Calculated properties

Calculations on C16H13ClFN3O2S (P-1, No. 2) with r²SCAN+rVV10 yield a hull distance of 350 meV atom⁻¹, a cohesion energy of 4.96 eV/atom and a density of 1.59 g/cm³.
Calculations on AgBr6MnNa (P312, No. 149) with DFT-HSE06 yield a calculated direct band gap of 0.73 eV.
Calculations on FeInRh2 (P4/mmm, No. 123) with DFT-r2SCAN yield a real part of the dielectric constant at a wavelength of 633 nm of 4.2 and a dielectric loss factor ε″ at 633 nm wavelength of 32.
With DFT-r2SCAN, we obtain for Sc2Co2Si2C (C2/m) a distance between the nearest cobalt and carbon atoms of 1.74 angstrom, a distance between the nearest cobalt and silicon atoms of 2.24 angstrom and a distance between the nearest scandium and carbon atoms of 2.42 angstrom.
Calculations on HI2Rb3 (P-3m1, No. 164) with r²SCAN+rVV10 yield an effective mass of electrons of 0.44 m_e.
With DFT-HSE06, we obtain for Br6Na2Ru (P2_1/c, No. 14) a calculated direct band gap of 1.68 eV.
Calculations on Ni7SnP2 (I4/mmm) with DFT-r2SCAN yield an atomic volume of 12.0 Å³/atom.
With DFT-r2SCAN, we obtain for LiLaSiO4 (P21/c) a m*_DOS (electrons) of 0.87 m_e, an electron effective density of states (Nc) at 300 K of 2e+19 cm^-3, an energy separation to the next conduction band of 0.35 eV, a hole effective mass of 3.0 m_e, a m_dh* of 3.6 m_e and an effective valence band density of states (300 K) of 1.7e+20 cm^-3.
With r²SCAN+rVV10, we obtain for ClF8Ta (Pcca, No. 54) an energy offset between the first and second valence bands of 0.00 eV.
With DFT-r2SCAN, we obtain for Al2Au2Sr (P4/nmm, No. 129) a N(E_F) including spin-orbit coupling of 0.45 per eV per atom.
With r²SCAN+rVV10, we obtain for NpZrS4 (C2/m) an effective mass of electrons of 2.50 m_e.
With DFT-r2SCAN, we obtain for CaGa5Pd2 (Immm, No. 71) an interband imaginary permittivity ε″ at 0.5 eV of 56, an interband imaginary permittivity ε″ at 0.75 eV of 54, an interband imaginary permittivity ε″ at 1 eV of 37, an interband imaginary permittivity ε″ at 1.25 eV of 39, an interband imaginary permittivity ε″ at 1.5 eV of 35 and an interband imaginary permittivity ε″ at 2 eV of 24.
With DFT-r2SCAN, we obtain for InPdY2 (P4/mmm, No. 123) a CIE L* of 76, an a* of 0.00, a CIELAB b* of 5 and a C* of 5.
Calculations on CrPO4 (chromium phosphate) (Pnma, No. 62) with r²SCAN+U yield an effective mass of electrons of 9.20 m_e.
Calculations on Bi2P2PdPt7 (I4/mmm, No. 139) with DFT-r2SCAN yield a shear elastic modulus of 46.6 GPa, an E-modulus of 127 GPa, a negative ratio of transverse to axial strain of 0.36, a density of 14.4 g/cm³, a modulus of hydrostatic compression of 153 GPa and a universal anisotropy index A^U of 0.87.
Calculations on Ba4SrSn3O12 (Im-3m) with DFT-r2SCAN yield a η_Q(Sn) of 0.00.
Calculations on Fe3Ga2Ni3 (Pmmm, No. 47) with DFT-r2SCAN yield a formation energy per atom of -0.19 eV/atom.
With DFT-r2SCAN, we obtain for CuLi7N4Yb2 (Imm2, No. 44) a distance between the nearest copper and nitrogen atoms of 1.84 angstrom, a distance between the nearest lithium and nitrogen atoms of 1.85 angstrom and a distance between the nearest ytterbium and nitrogen atoms of 2.39 angstrom.
With DFT-r2SCAN, we obtain for CuMg2Zn3 (R-3m, No. 166) a N_3d(E_F) of Cu in states/(eV·Cu atom) of 0.053 and a N_3d(E_F) of Zn in states/(eV·Zn atom) of 0.006.
Calculations on AlGa3Pd2Sc2 (Cm, No. 8) with DFT-r2SCAN yield an unscreened Drude plasma frequency ħω_p of 4.13 eV, a minimum principal-axis bare plasma energy ħω_p,min of 3.60 eV, an energy of the lowest-lying plasmon of 14.34 eV, a negative of the ratio of the real to the imaginary part of the permittivity at 633 nm of 0.07, an absorptance averaged over the solar spectrum in the opaque limit of 43 % and a luminous transmittance of a 10 nm thick film of 25 %.
Calculations on Mn3Cr2V(PO4)6 (P1) with r²SCAN+U yield an E_VBM − E_VBM(opposite spin) of 0.76 eV and an E_CBM(opposite spin) − E_CBM of 0.28 eV.
With r²SCAN with spin–orbit coupling, we obtain for C14H11N3S2 (P-1, No. 2) a spin splitting of the valence band of 0.00 meV, a spin-splitting parameter α of the valence band of 0.00 eV Å, a magnitude of the conduction-band spin splitting of 0.00 meV and a spin-splitting coefficient α_CB of 0.00 eV Å.
Calculations on Ga2Mg2Y (I4/mmm, No. 139) with DFT-r2SCAN yield a ⟨q_Bader⟩(Y) of 1.63 e, a ⟨q_Bader⟩(Mg) of 1.44 e and a ⟨q_Bader⟩(Ga) of -2.26 e.
With DFT-r2SCAN, we obtain for AgCoLa (Pmma, No. 51) an atomic volume of 22.8 Å³/atom.